crystal & symmetry & system & functional & volume [Å³/atom] \\
\hline
MgCd$_{2}$Hg$_{2}$Te$_{5}$ & I$\bar{4}$m2, tetragonal & uniaxial strain ∥ [001]: +1% & DFT (r2SCAN) & 35 \\